Computed values

| Compound | Symmetry | Functional | Contrast of the mask's dense lines [%] | Mask's difference in best focus between two pitches [nm] |
|---|---|---|---|---|
| BaAg3Al2 | P6/mmm | Meep, on r2SCAN+rVV10 | 94.5 | 13.9 |
| Ca3AuSn3 | C2/m | Meep, on r2SCAN | 93.2 | 11.7 |
| MnZn8 | I4/mmm | Meep, on r2SCAN | 94.0 | 18.9 |
| Sr3MgPd | Cm | Meep, on r2SCAN | 96.5 | 19.1 |
| BaGdCo2O5 | P4/mmm | Meep, on r2SCAN | 99.9 | 15.9 |
| Rh2ZnH2 | I4/mmm | Meep, on r2SCAN | 99.9 | 10.2 |
| Gd2Au3In5 | Cmc2_1 | Meep, on r2SCAN | 93.4 | 12.9 |
| Nd5AsTe4 | R-3m | Meep, on r2SCAN+rVV10 | 94.8 | 7.1 |